Computed values

| Crystal | Case | Theory | Remark | Alloy formation energy referenced to the corresponding MoS2 and MoSe2 sheets [meV/atom] |
|---|---|---|---|---|
| ordered MoSe0.5S1.5 | sheet | GFN1-xTB (tight binding) | doubtful: the cell and its end members may not have kept one structure | -1.961 |